Computed values

HSE06 on r2SCAN geometries gives an In atom (bonded to 5 O; 3.91 Å from the defect) at interstitial H (charge -1; as H on metal; nearest metals Zn at 1.6 Å, Zn at 1.7 Å, Ga at 3.7 Å, In at 3.8 Å and Zn at 3.9 Å) in low-density amorphous InGaZnO4 (4.75 g/cm³) (remark: such values missed their lab check, which had only other elements; a learned potential made the glass; usually not the lowest form at this charge; includes a lasting rearrangement of the glass) a ¹¹⁵In quadrupolar coupling constant C_Q of 59 MHz.

LAK on r2SCAN geometries gives an In atom (bonded to 6 O; 2.99 Å from the defect) at interstitial H (charge +1; as a hydroxyl; nearest metals In at 2.4 Å, In at 2.5 Å, Ga at 2.6 Å, In at 2.8 Å and In at 3.0 Å) in amorphous In-Ga-Zn oxide (In:Ga:Zn = 2:1:1) (remark: such values missed their lab check, which had only other elements; a learned potential made the glass) a ¹¹⁵In quadrupolar coupling constant C_Q of -175 MHz.